DFT results

| crystal | space group | method | remark | ΔE_mix vs. Pm-3m UO3 and Pm-3m ReO3 [meV/atom] |
|---|---|---|---|---|
| O12ReU3 | No. 229 | GAM | doubtful: the cell and its end members may not have kept one structure | 39.65 |
| UReO6 | P4/mmm | PBEsol+U | doubtful: it includes the strain energy of another functional's geometry | 155.8 |